- NiMnLiGe [F-43m, No. 216]: r2SCAN maximum local magnetic moment 3.74 Bohr magnetons, magnetisation μ_0M 0.95 T, magnitude of the spin polarisation of the Fermi-level density of states 98 %, lowest energy among non-FM spin configurations, referenced to FM 197 meV per magnetic atom